Calculated properties

With LDA, we obtain for LiFeNbO4 (Imma) (+2.4% uniaxial strain along [100], other dimensions held) a mean distance to the nearest neighbour of 1.996 Å, a shortest distance from Li to its first shell of neighbours of 2.004 Å and a longest distance from Li to its first shell of neighbours of 2.006 Å.

With GGA-PBEsol, we obtain for rhombohedral Al₂As₃Bi₂Ga₃ (R3m) (at the lattice parameters of Ga₃Al₂Sb₃Bi₂) a mean distance to the nearest neighbour of 2.611 Å and a mean distance from the As site to its 4 nearest neighbours of 2.628 Å.

With r²SCAN, we obtain for a freestanding sheet of Ge₂InS₅Sb (biaxial strain ε∥ = +2.4%) a mean distance to the nearest neighbour of 2.671 Å, a height between the outermost atoms of 12.17 Å, a shortest distance from S to its first shell of neighbours of 2.547 Å and a longest distance from S to its first shell of neighbours of 2.913 Å.

Calculations on Zr4SeTe7 (P3m1) (on the lattice of Mo4SeTe7) with rVV10 yield a mean distance to the nearest neighbour of 2.857 Å and a mean distance from the Zr site to its 6 nearest neighbours of 2.868 Å.

With r2SCAN+rVV10, we obtain for tetragonal ordered SrSn₀.₅Ge₀.₅F₄ (P4mm) (at the lattice parameters of Ba₂SnGeF₈) a mean distance to the nearest neighbour of 2.218 Å and a mean distance from the Sr site to its first shell of neighbours of 2.712 Å.

Calculations on high-temperature clinoenstatite (magnesium metasilicate) (at the lattice parameters of MgGeO₃) with GGA-PBE yield a mean distance to the nearest neighbour of 1.748 Å and a mean distance from the Si site to its 4 nearest neighbours of 1.682 Å.

With GGA-PBE, we obtain for hexagonal CoFe (P-6m2) (sheared by +2.25% between the [0001] and [11-20] axes) (remark: not the ground state) a mean distance to the nearest neighbour of 2.500 Å, a shortest distance from Fe to its first shell of neighbours of 2.500 Å and a longest distance from Fe to its first shell of neighbours of 2.567 Å.

Calculations on a sheet of WMoS4 (-0.5% biaxial strain in its plane) with r²SCAN yield a mean distance to the nearest neighbour of 2.402 Å, a height between the outermost atoms of 3.127 Å, a shortest distance from W to its first shell of neighbours of 2.398 Å and a longest distance from W to its first shell of neighbours of 2.408 Å.